DFT results

Al3BNP3 in Cm by HSE06 -> minimum first-shell coordination distance d$_{min}$ of B 1.605 Å, d$_{max}$ from B to its first coordination shell 1.605 Å